DFT results

Bis(ethylcyclopentadienyl)ruthenium adsorbed on a full inhibitor layer of hexamethyldisilazane (bound by SiMe3(NHSiMe3) + H* → SiC3H9* + SiC3H11N; 2.8 per nm²), less one molecule per cell, on amorphous SiO2 with 4.1 OH per nm² (1.45 nm² cell) was studied in r²SCAN+rVV10 (remark: not checked against measurements; one patch of a glass that a learned potential made; the slab has a lower form), where its molecular ΔE_ads (negative for binding) equals -0.74 eV.